Crystal  Space group  System  Method  Remark  Result
cubic tantalum (Ta)  Im-3m  random substitution of tantalum by molybdenum, 3.0 per 100 lattice sites  r²SCAN on PBEsol geometries  -  N(EF) 1.2 states/(eV atom)
otherwise clean InN(10-10)  -  reaction Al(CH3)2* → AlCH3* + CH3* (decomposition of an adsorbed fragment; the group's CH3 moves to a surface In atom that is three or more bonds from its site, and its Al atom bonds to a surface N atom that is two bonds from its site) at two bonded surface atoms (In-H and N-Al(CH3)2), 1.61 nm² cell  r²SCAN+rVV10  -  d_C-In (new bond, final state) 2.17 Å; d_Al-N (new bond, final state) 1.87 Å
the gas-phase addition MoO2Cl2 + HF → MoO(OH)Cl2F  -  -  transition-state theory with Eckart tunneling on ωB97M-V//ωB97X-D3(BJ)  not checked against measurements; may be far slower at low pressure  log10 of the fraction of collisions leading to reaction at 100 °C (high-pressure limit) -12.3; log10 of the fraction of collisions leading to reaction at 200 °C (high-pressure limit) -10.6; log10 of the fraction of collisions leading to reaction at 300 °C (high-pressure limit) -9.5; log10 of the fraction of collisions leading to reaction at 400 °C (high-pressure limit) -8.7
Si0.5Ge0.5(100)-(2×1) with one H on each dimer atom, then O added at 3.3 per nm²  -  recoil ejection of SiHO from the surface, kick along the outward normal to the group SiHO as a whole with ligands that it shared with its neighbours, which has 1 Si-Ge, 1 Si-O and 1 O-Si bonds to the surface and whose Si lies 1.36 Å below the highest atom, 1.22 nm² cell at 0 K  PBEsol on r²SCAN geometries  not checked against measurements  rigid separation energy of neutral SiHO from the surface (no atoms relaxed) 9.24 eV
thermal (non-plasma) ALD of Ni on Ni(111), a NiCp(NO) half-cycle followed by an O2 half-cycle  -  doses: 10 Pa for 2 s then 100 Pa for 10 s, with 5 s purges  a mean-field microkinetic model on RPBE//rev-vdW-DF2 (worse than guessing on published processes)  this model missed its lab check; the growth of metal is probably false, as such processes give oxides; the model has no sink for the precursor's carbon, so any that stays limits growth; saturation is unsure, as dense layers rebuild the surface  lower limit of the ALD temperature window (scanned from 50 to 400 °C) 250 °C
elementary step *SiH2Br2 → *SiH2Br + *Br on tetragonal-phase MoSi2(110) with mixed Mo/Si termination  -  -  rev-vdW-DF2  not checked against measurements  reaction energy relative to isolated adsorbed species, without coadsorbate interactions -0.13 eV
the gas-phase ligand exchange RuHCl(CO)3 + AlH3 → RuH2(CO)3 + AlH2Cl  -  -  collision theory for hard spheres 5 Å across  not checked against measurements; no saddle was found, and the real rate may be far lower; the pair may be trapped as a complex  log10 of an upper limit on the rate constant (cm³ molecule⁻¹ s⁻¹) at 100 °C in the high-pressure limit -9.4; log10 of an upper limit on the rate constant (cm³ molecule⁻¹ s⁻¹) at 200 °C in the high-pressure limit -9.3; log10 of an upper limit on the rate constant (cm³ molecule⁻¹ s⁻¹) at 300 °C in the high-pressure limit -9.3; log10 of an upper limit on the rate constant (cm³ molecule⁻¹ s⁻¹) at 400 °C in the high-pressure limit -9.2
outward diffusion of Si at the stepped Mo(321) surface  -  1.8 Si atoms/nm², from its most stable site 2.15 to 4.3 Å deep to that on the surface  BEEF-vdW on rescaled rev-vdW-DF2 geometries  not checked against measurements; metastable, as a structure with a displaced host atom lies over 1 eV lower; a whole plane shifted sideways, so it may depend on the slab's size; a lower route may have been missed; the saddle leads to a state with a displaced host atom; not the effective barrier, as the route passes a lower minimum that would trap the atom  energy of the saddle point relative to the starting site, without zero-point energy 0.06 eV
Pd2Si  P-62m  Fe2P-type structure, in tension along [0001], other stresses relaxed  DFT (r2SCAN)  past the first instability in r2SCAN  true stress at 12.5% tensile strain 10.5 GPa; true stress at 15% tensile strain 12.7 GPa; true stress at 17.5% tensile strain 14.9 GPa; true stress at 20% tensile strain 16.9 GPa; true stress at 22.5% tensile strain 18.7 GPa; true stress at 25% tensile strain 20.1 GPa
the reaction WBr5(g) + 5/2 CH3OH(g) → W(s) + 5/2 HCHO(g) + 5 HBr(g)  -  -  optB88-vdW//rev-vdW-DF2  this method missed its lab check, putting depositions too far uphill  E_elec(products) − E_elec(reactants) 4.08 eV; free energy of reaction, ΔGr, at 200 °C and a partial pressure of 1 bar for each gas 0.82 eV; free energy of reaction, ΔGr, at 300 °C and a partial pressure of 1 bar for each gas 0.30 eV; free energy of reaction, ΔGr, at 400 °C and a partial pressure of 1 bar for each gas -0.22 eV
zinc-blende silicon carbide  -  Ag-for-Si substitution (AgSi), 3C polytype, charge 0, spin 3/2, about Td symmetry, nucleus: Ag with 4 C at 2.14 Å, part of the defect and with the most spin  hybrid DFT (HSE06)  -  spin density integrated over the atom's Voronoi cell 0.451 electrons; l = 0 projected spin population in the atom's PAW sphere -0.013 electrons; Np↑ − Np↓ in the atom's PAW sphere 0.081 electrons; d-orbital spin population in the atom's PAW sphere 0.241 electrons; atomic f spin population ρf (PAW sphere) 0.003 electrons
hexagonal rhenium (Re)  P63/mmc  freestanding (0001) thin film (t = 1.34 nm), 6 atomic layers, 300 K, current along [11-20]  DFT (r2SCAN)  not checked against measurements  Sharvin conductance per unit width 19.9 G₀/nm; Sharvin conductance per unit cross section GSh/A 1.15 ×10¹⁵ S/m²; ballistic conductance per unit area normalised by its bulk value 1.04; fraction of bulk conductivity at the same constant scattering time 1.13
indium gallium oxide (amorphous, 1 In per 5 Ga)  -  Ga atom (neighbours O at 1.83, 1.90, 2.12 and 2.24 Å; H at 1.58 Å; nearest metal Ga at 2.88 Å; 1.58 Å from the defect) at an O vacancy holding two H (charge +2; as one H on metal and a hydroxyl; the missing O was bonded to 3 Ga; nearest metals Ga at 1.9 Å, Ga at 2.2 Å, Ga at 2.3 Å, In at 3.5 Å and Ga at 3.7 Å)  LAK ΔSCF on r²SCAN geometries  not checked against measurements; a learned potential made the glass; without the cell's charged background, about 0.2 eV higher per unit of positive charge  Ga 2p core-level binding energy shift relative to the Ga average in the defect-free film 0.21 eV
cubic MgZn7Se8  F-43m  Ba-for-Mg substitution (BaMg), an ordered alloy  DD-RSH-CAM  -  charge-state transition level (+/0) referenced to the VBM 0.53 eV; charge-state transition level (+/0) under the CBM 2.67 eV
gas-phase proton-transfer reaction SnClI3 + HI → SnI4 + HCl  -  -  PBE0-D3(BJ)//ωB97X-D3(BJ)  -  ΔHr(T = 298 K) -25.3 kJ mol⁻¹
reaction Ir(C2H4)2(Cp)* → Ir(C2H4)(Cp)* + C2H4* on Ir(111) precovered with 5.0 O per nm²  -  1.61 nm² cell  r²SCAN+rVV10//rev-vdW-DF2  the same calculation in rev-vdW-DF2 missed its lab check on clean surfaces' barriers; the clean surface's value is doubtful  transition-state energy relative to that on the clean surface, both referenced to the gas phase 0.13 eV
amorphous SiO2 with 4.1×10¹⁴ F atoms/cm²  -  etch step (*O)2SiF2 + CF3(g) → (*O)SiF2• + *OCF3 (CF3• breaking the Si-O back bond, from the O side; once the site has reacted with 1 HF), at a site where one Si atom starts bonded to F at 1.56, F at 1.57, O at 1.60, O at 1.60 Å, 1.45 nm² cell  r²SCAN+rVV10  this method missed its lab check on barriers; one patch of a glass that a learned potential made; one site of one small amorphous model; semilocal DFT tends to lower or remove radicals' barriers; the surface is metastable, as it has a lower form  Ea from the adsorbed state 3.55 eV; activation energy of the reverse reaction 2.23 eV; overall energy barrier (largest energy rise from any state to any later state) 3.55 eV
amorphous phase of In-Ga-Zn-O with 5:1:6 cation stoichiometry  -  Zn atom (neighbours O at 1.86, 1.92, 1.98 and 2.29 Å; nearest metal Zn at 2.70 Å; 2.68 Å from the defect) at an O vacancy (charge +2; the missing O was bonded to 1 In and 2 Zn; nearest metals In at 2.2 Å, Zn at 2.7 Å, Zn at 2.8 Å, Zn at 2.8 Å and Zn at 3.0 Å)  HSE06 on r²SCAN geometries  such values missed their lab check; a learned potential made the glass; includes a lasting rearrangement of the glass; the sign means little, as η is near 1  electric quadrupole interaction constant C_Q(⁶⁷Zn) 36.2 MHz; EFG tensor asymmetry 0.91
adsorbed HI on tetragonal WSi2(112) (Si termination, 14.5 F/nm² preadsorbed)  -  1.24 nm² cell  RPBE//rev-vdW-DF2  the same calculation in rev-vdW-DF2 missed its lab check on clean surfaces; the surface itself rearranges; the layer rearranges into a lower form than its reference; the layer has a lower arrangement that the search missed; may include a further rebuilding of the surface  E_ads (negative if bound) 0.07 eV
SnF4(001) slab  -  reaction Sn(THF)* + THF(g) → Sn(THF)2* at a top Sn atom (originally bonded to 6 F), 1.65 nm² cell  HSE06-D3(BJ)//r²SCAN+rVV10  not checked against measurements; a state may be metastable  reaction energy of the ligand's uptake -0.17 eV
Int-1 on the aqueous F⁻ pathway breaking the Si-Ge bond of the cluster SiH2(GeH3)-GeH3 (model of SiGe)  -  4 further explicit waters, etchant at 1 mol/L, associative path; at this point: adduct  B3LYP-D4/C-PCM  -  Si–Ge(leaving group) distance 2.394 Å; new-bond length d(Si–F) 1.824 Å; angle between the newly formed bond and the leaving-group bond 92 degrees
the gas-phase reaction MoCp2 + Si(OOH)(OSiH3)3 → MoH(OOSi(OSiH3)3)Cp2  -  second reactant: a molecular model of a hydroperoxide; surface modeled: silica  ωB97M-V//ωB97X-D3(BJ)  not checked against measurements  ΔHr(T = 298 K) -148.3 kJ mol⁻¹; molar Gibbs energy change on reaction at 100 °C and a pressure of 1 bar -59.7 kJ mol⁻¹; molar Gibbs energy change on reaction at 200 °C and a pressure of 1 bar -36.0 kJ mol⁻¹; molar Gibbs energy change on reaction at 300 °C and a pressure of 1 bar -12.4 kJ mol⁻¹; molar Gibbs energy change on reaction at 400 °C and a pressure of 1 bar 11.0 kJ mol⁻¹
N occupying a lattice site of Si with additional H near the interface between a film of Si3N4 and its Si(001) substrate  -  4.3 Å into the Si from interface 1  TASK  one site in one model; shallow levels aren't counted; the passivant doesn't stay bonded at the defect  defect charge stable across the Si bandgap 0.00 e
β-Si3N4(0001) with 6.0 NH2 and 6.0 NH per nm²  -  reaction N-Ta(NH2)2(NMe2)2* + NH3 → N-Ta(NH2)3(NMe2)* + HNMe2 (co-reactant's ligand exchange; following N-H* + Ta(NMe2)5 → N-Ta(NMe2)4* + HNMe2 and then N-Ta(NMe2)4* + NH3 → N-Ta(NH2)(NMe2)3* + HNMe2 and then N-Ta(NH2)(NMe2)3* + NH3 → N-Ta(NH2)2(NMe2)2* + HNMe2; the grafted Ta is bonded to one NH of the surface), 1.50 nm² cell  transition-state theory on RPBE//r²SCAN+rVV10  r2SCAN+rVV10 missed its lab check on barriers  log10 of the barrier-crossing rate in s⁻¹ per vacant site from the gas phase at 100 °C and 1 Torr -13.0; log10 of the barrier-crossing rate in s⁻¹ per vacant site from the gas phase at 200 °C and 1 Torr -9.9; log10 of the barrier-crossing rate in s⁻¹ per vacant site from the gas phase at 300 °C and 1 Torr -7.8; log10 of the barrier-crossing rate in s⁻¹ per vacant site from the gas phase at 400 °C and 1 Torr -6.3
the aqueous cleavage of the Ge-Ge bond of GeH(OH)2-GeH3 (a cluster model of germanium) by NH2O⁻  -  3 further explicit waters, etchant at 1 mol/L, associative path  ωB97M-V/SMD//B3LYP-D4  this method missed its lab check; ωB97M-V's barriers for Ge and SiGe are far above those from measured etch rates  gas-phase electronic contribution to ΔG‡ at 25 °C -89.1 kJ mol⁻¹; implicit-solvent correction to the activation free energy at 25 °C 106.0 kJ mol⁻¹; ZPE contribution to ΔG‡ at 25 °C -2.7 kJ mol⁻¹; thermal enthalpy component of the free energy barrier at 25 °C -1.5 kJ mol⁻¹; −TΔS contribution to ΔG‡ at 25 °C 57.0 kJ mol⁻¹
gas-phase reaction Os(CO)4 → Os(CO)3 + CO  -  -  a collision-limit estimate on PBE0-D3(BJ)  not checked against measurements  upper-bound log10 k(p→∞) at 200 °C, with k in s⁻¹ -6.0; upper-bound log10 k(p→∞) at 300 °C, with k in s⁻¹ -1.8; upper-bound log10 k(p→∞) at 400 °C, with k in s⁻¹ 1.2
bare AlN(10-10)  -  surface N atom (bonded to 3 Al, and to Sn of the adsorbate; 0.1 Å above the adsorbate-free surface's top heavy atom) beside reacted Sn(NMe2)4 (split into C4H12N2Sn (on Al and N), C2H6N (on Al and N) and C2H6N (on Al)), coverage 0.59 per nm²  r²SCAN on r²SCAN+rVV10 geometries  other products may be lower  Q_Bader of N (ground state) -2.22 e; Bader atomic charge q(N) in the core-hole final state, hole charge counted -1.70 e
a 5-atom Sn cluster on Ru(0001), with a full layer of H in fcc hollows  -  lowest form found, unreacted with the surface  DFT (PBEsol)  the same calculation in r2SCAN+rVV10 missed its lab check; includes the adatoms' reaction with the surface's H  per-atom dissociation energy of the supported cluster into isolated adatoms 0.04 eV; energy cost of splitting off one atom as an isolated adatom -0.16 eV
one Ta adatom at the triangular-microfaceted B step of the Os(0001) surface  -  -  transition-state theory on r²SCAN+rVV10  this method missed its lab check on barriers  rate constant k(25 °C) per path for hops along the step's lower edge 0.00020 s⁻¹; rate constant k(100 °C) per path for hops along the step's lower edge 0.33 s⁻¹; rate constant k(250 °C) per path for hops along the step's lower edge 1500 s⁻¹; rate constant k(400 °C) per path for hops along the step's lower edge 160000 s⁻¹
Ni in place of Si at the WSi2(110) (tetragonal) / TiN(111) (Ti-terminated) coincidence interface  -  one solute atom per 0.71 nm², matched at 4:9 surface cells, rotated by 0.2°, TiN strained by 1.2% and 0.4%  RPBE  not checked against measurements; an idealized interface, with no sites tried inside the TiN  E_seg at the most stable segregation site, relative to a substitutional site in bulk WSi2 (negative if bound) -0.33 eV
the reaction SiHCl3* → SiHCl2* + Cl* on Si-terminated CoSi2(111) precovered with 0.7 iPr-dad per nm²  -  1.49 nm² cell, iPr-dad: 1,4-diisopropyl-1,4-diazabutadiene  harmonic transition-state theory on rev-vdW-DF2  this method missed its lab check on clean surfaces' barriers  log₁₀ of the forward rate constant kf (s⁻¹) at 200 °C 5.0; log₁₀ of the forward rate constant kf (s⁻¹) at 300 °C 6.2; log₁₀ of the forward rate constant kf (s⁻¹) at 400 °C 7.0; log10 of the reverse rate constant in s⁻¹ at 300 °C, per site at unit coverages -1.9; log10(reaction probability per collision from the gas) at 300 °C, site blocking by the layer ignored -5.5
amorphous Ga2O3  -  Ga atom (bonded to 5 O; 3.48 Å from the defect) at an O vacancy with one H 2.5 Å away (charge -1; as H on metal; the missing O was bonded to 3 Ga; the metals nearest to the vacant site are Ga at 1.1 Å, Ga at 1.6 Å, Ga at 2.5 Å, Ga at 3.1 Å and Ga at 3.4 Å)  HSE06 on r²SCAN geometries  such values missed their lab check; a learned potential made the glass; metals trap two of the electrons  ⁷¹Ga quadrupole coupling constant (C_Q) 14.0 MHz